La,Y-codoped polar orthorhombic (Pca2_1) Hf0.5Zr0.5O2 with La on 3.12% and Y on 3.12% of the cation sites and compensating vacancies on 1.56% of the O sites, all stresses relaxed to zero, one SQS model Hf15Zr15LaYO63, homogeneous (not domain-wall) switching with polar and spacer layers swapped by HSE06 on r²SCAN+rVV10 geometries (remark: the band's highest image may be no saddle; another path to the same state is lower) -> calculated band gap (at the transition state) 5.01 eV
single O-for-Si substitution in the top atomic layer of the Si-terminated (112) facet of tetragonal-phase MoSi2, off-site relaxation of O by BEEF-vdW on rescaled rev-vdW-DF2 geometries (remark: the same calculation in rev-vdW-DF2 missed its lab check on pure metals) -> substitution energy (O taken from gaseous H2O minus H2, Si returned to solid Si) 0.09 eV, segregation energy (from the like site 4.4 Å deep, negative if this site is favored) -3.57 eV
pair of neutral C and Ca atoms in vacuum, head-on impact, CM-frame energies, lowest electronic state obtained by scalar-relativistic Hartree-Fock (remark: not checked against measurements) -> distance of closest approach (at 1 eV) 1.732 Å, distance of closest approach (at 3 eV) 1.612 Å, distance of closest approach (at 10 eV) 1.256 Å, distance of closest approach (at 30 eV) 0.969 Å, distance of closest approach (at 100 eV) 0.735 Å, distance of closest approach (at 300 eV) 0.525 Å
cleavage of fluorine from surface-bound SiF2, with SiF and F both staying adsorbed, on NiSi2(111) terminated by silicon by r²SCAN+rVV10//rev-vdW-DF2 (remark: the same calculation in rev-vdW-DF2 missed its lab check) -> activation barrier from the adsorbed reactant 0.60 eV, energy of the transition state relative to the gas-phase reactant -1.19 eV
low-density a-InGaZnO4 (ρ = 5.53 g/cm³), O atom (bonded to 2 In and 1 Ga; 3.78 Å from the defect) at an O vacancy holding one H (charge -1; as H on metal; the missing O was bonded to 4 In; nearest metals In at 1.9 Å, In at 2.0 Å, In at 2.5 Å, In at 2.7 Å and Ga at 3.6 Å) by r²SCAN (remark: such values missed their lab check; a learned potential made the glass; metals trap two of the electrons, and in HSE06 such forms are almost never as stable as charge +1; includes a lasting rearrangement of the glass) -> quadrupole coupling C_Q of ¹⁷O 5.09 MHz, field-gradient asymmetry η 0.19
4H-SiC, complex formed by a vacant Si site and an O substitutional on C (VSi–OC), 4H polytype, charge 0, spin 1, on the hexagonal site of C and the quasi-cubic site of Si, about Cs symmetry, nucleus: Si with 4 C at 1.82 to 1.92 Å, 3.67 Å from the atom with the most spin by r²SCAN on HSE06 geometries (remark: the isotropic part lacks core polarization) -> isotropic ²⁹Si hyperfine coupling a 10.4 MHz, axial ²⁹Si hyperfine coupling b (A∥ = a + 2b) 0.05 MHz
reaction Al(iPr-amd)(C2H5)2* → Al(iPr-amd)(C2H5)* + C2H5* on Al/Ni-terminated NiAl(110), iPr-amd: N,N'-diisopropylacetamidinate by r²SCAN+rVV10//rev-vdW-DF2 (remark: the same calculation in rev-vdW-DF2 missed its lab check) -> activation barrier from the adsorbed reactant 0.76 eV, energy of the transition state relative to the gas-phase reactant -0.23 eV
tetragonal polymorph of HfO2 (P42/nmc) with cerium replacing 6.25% of the host cations, epitaxially strained to the (111) plane of the polar phase at +1% biaxial strain, in its own lowest-energy orientation, single Hf30Ce2O64 SQS by PBEsol (remark: the same calculation in r2SCAN+rVV10 missed its lab check; the tetragonal cell is distorted, and is tetragonal only on average) -> energy relative to the polar Pca21 film 52.6 meV per formula unit
tantalum nitride (TaN) in P-6m2, free-standing 0.87 nm diameter [0001] nanowire, 16 atoms/cell, cell formula Ta8N8 by RPBE on rescaled r²SCAN geometries -> density of states at the Fermi level 0.342 states/(eV atom)
OH-terminated α-cristobalite SiO2(101) (4.9 single silanols/nm²), etch step (*O)3Si(OH) + COF2(g) → (*O)3SiF + COF(OH)(g) (COF2 replacing OH), A = 1.63 nm² per surface cell by RPBE//r²SCAN+rVV10 (remark: not checked against measurements) -> adsorption energy before reaction (negative if bound) -0.01 eV, reaction energy (from the separated reactants to the separated products) -0.78 eV, reaction energy (from the separated reactants to the adsorbed products, before desorption) -0.96 eV, desorption energy of the gaseous product 0.18 eV
the reaction cyclo[CCCHCHCH]* → CHCHCHCC* on δ-Ni2Si(100) by non-spin-polarized r²SCAN+rVV10//rev-vdW-DF2 in VASP (remark: the same calculation in rev-vdW-DF2 missed its lab check; these minima needn't be the lowest) -> forward barrier from the local minimum just before the transition state 1.321 eV, reverse barrier from the local minimum just after the transition state 0.212 eV
TiN (100), bare, reaction Mo(MeCp)(CO)2(NO) → O* + C8H7MoNO2* (Mo(MeCp)(CO)2(NO) = dicarbonyl(methylcyclopentadienyl)(nitrosyl)molybdenum) at a full inhibitor layer of acetylacetone (enol) (bound by Hacac → C5H7O2* + ½ H2; 3.4 per nm²), 1.78 nm² surface unit cell, gas-phase pressure of 10 Pa by transition-state theory on rev-vdW-DF2//r²SCAN+rVV10 (remark: not checked against measurements; a product has no bond to the surface, and might desorb; its electronic state is in doubt; with estimated vibrations) -> log10 of the reverse rate constant in s⁻¹ (250 °C) -10.7